First-principles data

Ge(001)-(2×1):H surface, apart from the reacting sites, reaction SiH2Cl2(g) → SiH2Cl* + Cl* (dissociative adsorption; SiH2Cl goes to the P atom and Cl to the Ge atom) at the two atoms of one dimer (bare Ge and bare P), 2.56 nm² surface cell; transition-state theory on rev-vdW-DF2//r2SCAN+rVV10 (remark: r2SCAN+rVV10 missed its lab check on barriers); log₁₀ of the rate of crossing the barrier from the gas, per free site, in s⁻¹, at p = 1 Torr and T = 300 °C: -0.1; log₁₀ of the rate of crossing the barrier from the gas, per free site, in s⁻¹, at p = 1 Torr and T = 400 °C: 0.1; log₁₀ of the rate of crossing the barrier from the gas, per free site, in s⁻¹, at p = 1 Torr and T = 500 °C: 0.2; log10(k/s⁻¹) from the adsorbed state at 300 °C: 8.2; log10(k/s⁻¹) from the adsorbed state at 400 °C: 8.7; log10(k/s⁻¹) from the adsorbed state at 500 °C: 9.1
α-cristobalite SiO2(101) with 4.9 single silanols per nm², etch step (*O)SnF3 + H2O(g) → *OH + SnF3(OH)(g) (H2O breaking the last Sn-O back bond; once the site has reacted with 2 HF; Sn in place of the reacting Si atom; the site also has a dative bond to *OH), 1.63 nm² cell; transition-state theory on r2SCAN+rVV10 (remark: this method missed its lab check on barriers; a higher saddle may lie on the way; other bonds change too; the products lie above the transition state; the saddle may be that of another motion); base-10 logarithm of the reaction rate in s⁻¹ per unoccupied site, starting from the gaseous reactant at 1 Torr and 250 °C: 2.6; base-10 logarithm of the reaction rate in s⁻¹ per unoccupied site, starting from the gaseous reactant at 1 Torr and 600 °C: 2.6; log10(k/s⁻¹) for barrier crossing from the adsorbed state at 25 °C: -2.1; log10(k/s⁻¹) for barrier crossing from the adsorbed state at 250 °C: 4.9; log10(k/s⁻¹) for barrier crossing from the adsorbed state at 600 °C: 8.7
clean (110) facet of GaSb, etch step *GaBr + HBr(g) → *GaBr-Br + H (on 1 Sb), where Br is shared with Ga (HBr splitting its H-Br bond; once the site has reacted with 1 HBr), 1.58 nm² surface cell; transition-state theory on RPBE//r2SCAN+rVV10 (remark: not checked against measurements; a barrierless path may exist; a higher saddle may lie on the way; the molecule first splits at other atoms; the saddle covers only a later part of the step); base-10 logarithm of the reaction rate in s⁻¹ per unoccupied site, starting from the gaseous reactant at 1 Torr and 250 °C: 0.9; base-10 logarithm of the reaction rate in s⁻¹ per unoccupied site, starting from the gaseous reactant at 1 Torr and 600 °C: 1.7; log10(k/s⁻¹) for barrier crossing from the start of the reaction path at 25 °C: 0.9; log10(k/s⁻¹) for barrier crossing from the start of the reaction path at 250 °C: 6.0; log10(k/s⁻¹) for barrier crossing from the start of the reaction path at 600 °C: 8.6
clean Si₀.₅Ge₀.₅(001)-(2×1) strained to Si (−2.0%), reaction Si2H6(g) → Si2H5* + H* (dissociative adsorption; Si2H5 goes to the Ge atom and H to the Si atom) at the two atoms of one dimer (bare Si and bare Ge), 2.36 nm² surface cell; transition-state theory on rev-vdW-DF2//r2SCAN+rVV10 (remark: r2SCAN+rVV10 missed its lab check on barriers; one random arrangement of the alloy); log₁₀ of the rate of crossing the barrier from the gas, per free site, in s⁻¹, at p = 1 Torr and T = 400 °C: 3.1; log₁₀ of the rate of crossing the barrier from the gas, per free site, in s⁻¹, at p = 1 Torr and T = 600 °C: 2.8; log₁₀ of the rate of crossing the barrier from the gas, per free site, in s⁻¹, at p = 1 Torr and T = 800 °C: 2.7; log₁₀ of the rate of crossing the barrier from the gas, per free site, in s⁻¹, at p = 1 Torr and T = 1000 °C: 2.7; log10(k/s⁻¹) from the adsorbed state at 400 °C: 8.9; log10(k/s⁻¹) from the adsorbed state at 600 °C: 9.5
amorphous HfOF₂ model, ligand transfer F* + SiHCl(CH3)2 → Cl* + SiHF(CH3)2, which hands Cl to a top Hf atom (originally bonded to 6 F), 1.39 nm² surface cell; transition-state theory on RPBE//r2SCAN+rVV10 (remark: r2SCAN+rVV10 missed its lab check on barriers; a higher saddle may lie on the way; one site of one small amorphous model; the barrier may be largely the molecule's release from another site); log10 of the rate per vacant site in s⁻¹ for barrier crossing from the gas phase, 1 Torr and 150 °C: -11.5; log10 of the rate per vacant site in s⁻¹ for barrier crossing from the gas phase, 1 Torr and 250 °C: -9.3; log10 of the rate per vacant site in s⁻¹ for barrier crossing from the gas phase, 1 Torr and 350 °C: -7.7
amorphous Si₂N₂O terminated with 1.7 NH₂, 3.4 OH and 3.4 NH groups per nm², etch step (*O)2Si(OH)2 + H2O(g) → (*O)Si(OH)3 + *OH (H2O breaking the Si-O back bond, with a neighbouring group of the surface as the proton's relay; once the site has reacted with 1 H2O), Si site, reactant r(Si-O) = 1.60, 1.63, 1.63, 1.63 Å, rupture of the 1.63 Å bond, A_cell = 1.18 nm²; transition-state theory on rev-vdW-DF2//r2SCAN+rVV10 (remark: r2SCAN+rVV10 missed its lab check on barriers; its edge-sharing tetrahedra may be unusually reactive; one patch of a glass that a learned potential made; one site of one small amorphous model; the surface is metastable, as it has a lower form); base-10 logarithm of the reaction rate in s⁻¹ per unoccupied site, starting from the gaseous reactant at 1 Torr and 250 °C: -0.7; base-10 logarithm of the reaction rate in s⁻¹ per unoccupied site, starting from the gaseous reactant at 1 Torr and 600 °C: 0.4; log10(k/s⁻¹) for barrier crossing from the adsorbed state at 25 °C: -3.3; log10(k/s⁻¹) for barrier crossing from the adsorbed state at 250 °C: 3.6; log10(k/s⁻¹) for barrier crossing from the adsorbed state at 600 °C: 7.3
clean (110)-oriented AlAs surface, reaction NH3(g) → NH2* + H* (dissociative adsorption; NH2 goes to the Al atom and H to the As atom) at two bonded surface atoms (bare Al and bare As), 1.36 nm² supercell; transition-state theory on rev-vdW-DF2//r2SCAN+rVV10 (remark: r2SCAN+rVV10 missed its lab check on barriers); base-10 logarithm of the forward reaction rate (s⁻¹ per vacant site) for the gaseous reactant at 1 Torr and 550 °C: 2.2; base-10 logarithm of the forward reaction rate (s⁻¹ per vacant site) for the gaseous reactant at 1 Torr and 700 °C: 2.4; log10(k/s⁻¹) from the adsorbed state at 400 °C: 1.4; log10(k/s⁻¹) from the adsorbed state at 550 °C: 3.7; log10(k/s⁻¹) from the adsorbed state at 700 °C: 5.2
amorphous-phase Al₂O₃, θ(F) = 7.2 nm⁻², ligand transfer F* + SiCl(CH3)3 → Cl* + SiF(CH3)3, which hands Cl to a top Al atom (originally bonded to 2 O and 2 F), 1.11 nm² surface cell; transition-state theory on ωB97M-V//r2SCAN+rVV10 (remark: r2SCAN+rVV10 missed its lab check on barriers; one patch of a glass that a learned potential made; the barrier may be largely the molecule's release from another site; the surface is metastable, as it has a lower form); log10 of the rate per vacant site in s⁻¹ for barrier crossing from the gas phase, 1 Torr and 150 °C: -2.5; log10 of the rate per vacant site in s⁻¹ for barrier crossing from the gas phase, 1 Torr and 250 °C: -2.0; log10 of the rate per vacant site in s⁻¹ for barrier crossing from the gas phase, 1 Torr and 350 °C: -1.7; log10(k/s⁻¹) from the adsorbed state at 150 °C: -0.1; log10(k/s⁻¹) from the adsorbed state at 250 °C: 2.1; log10(k/s⁻¹) from the adsorbed state at 350 °C: 3.6
Cl-terminated Si(111) with one Cl per top-layer Si atom, etch step Cl(g) → Cl (on the site's own Si), with the surface's Si-Si and Si-Si (the named bond) parted, and Si-Cl formed (the first reaction of Cl• near the Si-Si back bond of (*Si)2SiCl2; once the site has reacted with 1 Cl2), 1.15 nm² surface cell; transition-state theory on RPBE//r2SCAN+rVV10 (remark: r2SCAN+rVV10 missed its lab check on barriers; an adsorbed atom starts beneath the surface; another bond may react more easily; includes the strain of a crowded layer; semilocal DFT tends to lower or remove radicals' barriers; without the halogen atom's spin-orbit coupling); log10 of the rate per vacant site in s⁻¹ for barrier crossing from the gas phase, 1 Torr and 25 °C: -1.7; log10 of the rate per vacant site in s⁻¹ for barrier crossing from the gas phase, 1 Torr and 250 °C: 0.8; log10 of the rate per vacant site in s⁻¹ for barrier crossing from the gas phase, 1 Torr and 600 °C: 2.2
otherwise H-covered diamond(110), reaction C2H2(g) → C2H2* (addition to dangling bonds; one C atom bonds to the bare site) at a bare C atom, a neighbouring C bears H, 1.07 nm² cell; transition-state theory on HSE06-D3(BJ)//r2SCAN+rVV10 with a CCSD(T) cluster correction (remark: r2SCAN+rVV10 missed its lab check on barriers); base-10 logarithm of the forward reaction rate (s⁻¹ per vacant site) for the gaseous reactant at 1 Torr and 700 °C: 0.6; base-10 logarithm of the forward reaction rate (s⁻¹ per vacant site) for the gaseous reactant at 1 Torr and 900 °C: 1.0; base-10 logarithm of the forward reaction rate (s⁻¹ per vacant site) for the gaseous reactant at 1 Torr and 1100 °C: 1.3
Ge(100)-(2×1) with OH-Ge-Ge-H dimers, all oriented the same way along the row, reaction O-H* + TiCl4 → O-TiCl3* + HCl (first ligand exchange), 1.28 nm² surface cell; transition-state theory on rev-vdW-DF2//r2SCAN+rVV10 (remark: r2SCAN+rVV10 missed its lab check on barriers); log₁₀ of the rate of crossing the barrier from the gas, per free site, in s⁻¹, at p = 1 Torr and T = 300 °C: 4.1; log₁₀ of the rate of crossing the barrier from the gas, per free site, in s⁻¹, at p = 1 Torr and T = 400 °C: 3.6; log10(k/s⁻¹) from the adsorbed state at 100 °C: 4.9; log10(k/s⁻¹) from the adsorbed state at 200 °C: 6.5; log10(k/s⁻¹) from the adsorbed state at 300 °C: 7.6; log10(k/s⁻¹) from the adsorbed state at 400 °C: 8.3
amorphous InGaZnO₄ with 6.9 OH groups per square nanometer, reaction O-Hf(C5H5)(NMe2)2* + H2O → O-Hf(C5H5)(NMe2)(OH)* + HNMe2 (co-reactant's ligand exchange; following O-H* + HfCp(NMe2)3 → O-Hf(C5H5)(NMe2)2* + HNMe2; the grafted Hf is bonded to two O of the surface), 1.16 nm² surface cell; transition-state theory on HSE06-D3(BJ)//r2SCAN+rVV10 (remark: r2SCAN+rVV10 missed its lab check on barriers; a higher saddle may lie on the way; a lower path may exist; one patch of a glass that a learned potential made; the products lie above the transition state; the saddle may be that of another motion); log₁₀ of the rate of crossing the barrier from the gas, per free site, in s⁻¹, at p = 1 Torr and T = 200 °C: 4.3; log₁₀ of the rate of crossing the barrier from the gas, per free site, in s⁻¹, at p = 1 Torr and T = 300 °C: 4.1; log₁₀ of the rate of crossing the barrier from the gas, per free site, in s⁻¹, at p = 1 Torr and T = 400 °C: 4.0; log10(k/s⁻¹) from the adsorbed state at 100 °C: 4.1; log10(k/s⁻¹) from the adsorbed state at 200 °C: 6.2; log10(k/s⁻¹) from the adsorbed state at 300 °C: 7.6
β-ZrF₄ (-111) facet, ligand transfer F* + Ga(CH3)3 → CH3* + GaF(CH3)2, which hands CH3 to a top Zr atom (originally bonded to 6 F), 1.80 nm² surface cell; transition-state theory on HSE06-D3(BJ)//r2SCAN+rVV10 (remark: r2SCAN+rVV10 missed its lab check on barriers; a higher saddle may lie on the way; a lower path may exist; the products lie above the transition state); log10 of the rate per vacant site in s⁻¹ for barrier crossing from the gas phase, 1 Torr and 150 °C: -0.9; log10 of the rate per vacant site in s⁻¹ for barrier crossing from the gas phase, 1 Torr and 250 °C: -0.9; log10 of the rate per vacant site in s⁻¹ for barrier crossing from the gas phase, 1 Torr and 350 °C: -0.9; log10(k/s⁻¹) from the adsorbed state at 150 °C: 4.1; log10(k/s⁻¹) from the adsorbed state at 250 °C: 5.4; log10(k/s⁻¹) from the adsorbed state at 350 °C: 6.3
bare (111)B face of InAs reconstructed with 2×2 periodicity, reaction Si2H6(g) → SiH3* + SiH3* (dissociative adsorption) at two atoms of one trimer (bare As and bare As), 1.92 nm² surface cell; transition-state theory on r2SCAN+rVV10 (remark: this method missed its lab check on barriers); log₁₀ of the rate of crossing the barrier from the gas, per free site, in s⁻¹, at p = 1 Torr and T = 400 °C: -9.2; log₁₀ of the rate of crossing the barrier from the gas, per free site, in s⁻¹, at p = 1 Torr and T = 550 °C: -7.0; log₁₀ of the rate of crossing the barrier from the gas, per free site, in s⁻¹, at p = 1 Torr and T = 700 °C: -5.5; log10(k/s⁻¹) from the adsorbed state at 400 °C: -1.7; log10(k/s⁻¹) from the adsorbed state at 550 °C: 0.9; log10(k/s⁻¹) from the adsorbed state at 700 °C: 2.6
bare GaAs(110), etch step SOCl2(g) → Cl (on 1 Ga) + SOCl (on 1 As) (SOCl2 breaking its S-Cl bond), 1.35 nm² cell; transition-state theory on HSE06-D3(BJ)//r2SCAN+rVV10 (remark: not checked against measurements; a lower path may exist); base-10 logarithm of the reaction rate in s⁻¹ per unoccupied site, starting from the gaseous reactant at 1 Torr and 600 °C: 4.1; log10(k/s⁻¹) for barrier crossing from the adsorbed state at 25 °C: 10.3; log10(k/s⁻¹) for barrier crossing from the adsorbed state at 250 °C: 11.2; log10(k/s⁻¹) for barrier crossing from the adsorbed state at 600 °C: 11.7
hydrogen-covered AlN(000-1), reaction Zn(C2H5)2(g) + H* → ZnC2H5* + C2H6(g) (exchange with a surface group; the molecule's C atom bonds to the surface group's H atom, and the rest of the molecule stays on the surface) at a surface N atom, top layer 75% H-covered, surface cell of 1.00 nm²; transition-state theory on r2SCAN+rVV10 (remark: not checked against measurements); base-10 logarithm of the forward reaction rate (s⁻¹ per vacant site) for the gaseous reactant at 1 Torr and 1100 °C: 1.8; base-10 logarithm of the forward reaction rate (s⁻¹ per vacant site) for the gaseous reactant at 1 Torr and 1350 °C: 1.8; base-10 logarithm of the forward reaction rate (s⁻¹ per vacant site) for the gaseous reactant at 1 Torr and 1600 °C: 1.8; log10(k/s⁻¹) from the adsorbed state at 1100 °C: 9.3; log10(k/s⁻¹) from the adsorbed state at 1350 °C: 9.9; log10(k/s⁻¹) from the adsorbed state at 1600 °C: 10.3
H-terminated 4H-SiC(000-1) (one H per surface C atom), etch step (*Si)3CH + CH3(g) → (*Si)3C• + CH4(g) (CH3• taking H), 0.98 nm² surface cell; transition-state theory on RPBE//r2SCAN+rVV10 (remark: r2SCAN+rVV10 missed its lab check on barriers; on the hexagonally stacked one of this polytype's two terraces; semilocal DFT tends to lower or remove radicals' barriers); base-10 logarithm of the reaction rate in s⁻¹ per unoccupied site, starting from the gaseous reactant at 1 Torr and 25 °C: -2.2; base-10 logarithm of the reaction rate in s⁻¹ per unoccupied site, starting from the gaseous reactant at 1 Torr and 250 °C: 0.5; base-10 logarithm of the reaction rate in s⁻¹ per unoccupied site, starting from the gaseous reactant at 1 Torr and 600 °C: 2.0
bare Al(111) surface, reaction Ni(CO)4 → Ni(CO)3* + CO* (dissociative adsorption), 1.10 nm² surface cell; transition-state theory on r2SCAN+rVV10 (remark: this method missed its lab check on barriers; the saddle may be that of another motion); log₁₀ of the rate of crossing the barrier from the gas, per free site, in s⁻¹, at p = 1 Torr and T = 200 °C: 4.0; log₁₀ of the rate of crossing the barrier from the gas, per free site, in s⁻¹, at p = 1 Torr and T = 300 °C: 3.4; log₁₀ of the rate of crossing the barrier from the gas, per free site, in s⁻¹, at p = 1 Torr and T = 400 °C: 3.0; log10 k (s⁻¹) for barrier crossing starting from an intermediate, 100 °C: 10.9; log10 k (s⁻¹) for barrier crossing starting from an intermediate, 200 °C: 11.4; log10 k (s⁻¹) for barrier crossing starting from an intermediate, 300 °C: 11.7
LaF₃(0001) surface, ligand transfer F* + Al(CH3)3 → CH3* + AlF(CH3)2, which hands CH3 to a top La atom (originally bonded to 9 F; already with 2 CH3 in place of as many F), 1.33 nm² surface cell; transition-state theory on RPBE//r2SCAN+rVV10 (remark: r2SCAN+rVV10 missed its lab check on barriers; a higher saddle may lie on the way; the barrier may be largely the molecule's release from another site); log10 of the rate per vacant site in s⁻¹ for barrier crossing from the gas phase, 1 Torr and 250 °C: -16.8; log10 of the rate per vacant site in s⁻¹ for barrier crossing from the gas phase, 1 Torr and 350 °C: -14.3; log10(k/s⁻¹) from the adsorbed state at 150 °C: -8.2
α-MoO₃ (010), clean surface, ligand transfer O* + GeF4 → O-GeF3* + F*, which hands F to a top Mo atom (originally bonded to 6 O), 1.29 nm² surface cell; transition-state theory on ωB97M-V//r2SCAN+rVV10 (remark: not checked against measurements; the slab may be too thin); log10 of the rate per vacant site in s⁻¹ for barrier crossing from the gas phase, 1 Torr and 150 °C: -6.7; log10 of the rate per vacant site in s⁻¹ for barrier crossing from the gas phase, 1 Torr and 250 °C: -5.3; log10 of the rate per vacant site in s⁻¹ for barrier crossing from the gas phase, 1 Torr and 350 °C: -4.3; log10(k/s⁻¹) from the adsorbed state at 150 °C: 0.7; log10(k/s⁻¹) from the adsorbed state at 250 °C: 2.7; log10(k/s⁻¹) from the adsorbed state at 350 °C: 4.1
Ge(001)-(2×1):Cl, reaction H(g) + Cl* → HCl(g) (abstraction by a radical) at a surface Sn atom next to Ge, 2.56 nm² surface cell; transition-state theory on HSE06-D3(BJ)//r2SCAN+rVV10 (remark: r2SCAN+rVV10 missed its lab check on barriers); log₁₀ of the rate of crossing the barrier from the gas, per free site, in s⁻¹, at p = 1 Torr and T = 300 °C: 5.5
clean (001)-oriented slab of monoclinic WO₃, etch step SF6(g) → F (on 1 W) + SF5 (on 1 O) (SF6 breaking its S-F bond), 1.08 nm² surface cell; transition-state theory on RPBE//r2SCAN+rVV10 (remark: not checked against measurements; a lower path may exist); log10 of the rate per vacant site in s⁻¹ for barrier crossing from the gas phase, 1 Torr and 25 °C: -52.5; log10 of the rate per vacant site in s⁻¹ for barrier crossing from the gas phase, 1 Torr and 250 °C: -29.0; log10 of the rate per vacant site in s⁻¹ for barrier crossing from the gas phase, 1 Torr and 600 °C: -16.4
LiF(100) surface, ligand transfer F* + NbCl5 → Cl* + NbFCl4, which hands Cl to a top Li atom (originally bonded to 5 F), 1.18 nm² surface cell; transition-state theory on r2SCAN+rVV10 (remark: this method missed its lab check on barriers; a higher saddle may lie on the way; a lower path may exist; the products lie above the transition state); log10 of the rate per vacant site in s⁻¹ for barrier crossing from the gas phase, 1 Torr and 250 °C: 3.9; log10 of the rate per vacant site in s⁻¹ for barrier crossing from the gas phase, 1 Torr and 350 °C: 3.4; log10(k/s⁻¹) from the adsorbed state at 150 °C: 2.8; log10(k/s⁻¹) from the adsorbed state at 250 °C: 4.7; log10(k/s⁻¹) from the adsorbed state at 350 °C: 6.0
bare beta-Ga₂O₃(010), reaction H2 → H* + H* (dissociative adsorption), 1.37 nm² surface cell; transition-state theory on ωB97M-V//r2SCAN+rVV10 (remark: r2SCAN+rVV10 missed its lab check on barriers); log₁₀ of the rate of crossing the barrier from the gas, per free site, in s⁻¹, at p = 1 Torr and T = 100 °C: 3.9; log₁₀ of the rate of crossing the barrier from the gas, per free site, in s⁻¹, at p = 1 Torr and T = 200 °C: 3.7; log₁₀ of the rate of crossing the barrier from the gas, per free site, in s⁻¹, at p = 1 Torr and T = 300 °C: 3.7; log₁₀ of the rate of crossing the barrier from the gas, per free site, in s⁻¹, at p = 1 Torr and T = 400 °C: 3.6; log10(k/s⁻¹) from the adsorbed state at 100 °C: 10.2